DFT results

When unstrained CaGe2O5 (phase not stated) is measured, the static permittivity is 10.9 (ceramic, at 10 GHz). We ran PBEsol on monoclinic CaGe₂O₅ (biaxially strained by -1% in the (001) plane) and found that its static dielectric constant κ is 12.
We ran PBEsol on KSrAs (space group F-43m) and found that its static dielectric constant κ is 10.
We ran r2SCAN on ZrTiPt₂Si₂ (zirconium titanium platinum silicide) (space group P-4m2, #115) (biaxially strained by -1.6% in the (100) plane) (remark: doubtful) and found that its static dielectric constant κ is 20.
When Ca₂O₆SbY (space group R3, #146) is calculated with r2SCAN, the static dielectric constant κ is 14.
We ran PBEsol on I₂PbS₂Sn₂ (space group C2/m, #12) (remark: doubtful) and found that its static dielectric constant κ is 45.
We ran r2SCAN+D3(BJ) on RbScO₂ (rubidium scandium oxide) (space group P6₃/mmc, #194) (under 3 GPa) and found that its static dielectric constant κ is 15.
When BaSr2Pb3Se4S2 (space group C2) is calculated with PBEsol, the static dielectric constant κ is 30.
We ran r2SCAN on LiCuAl₂S₄ (lithium copper aluminum sulfide) (space group I-4, #82) and found that its static dielectric constant κ is 7.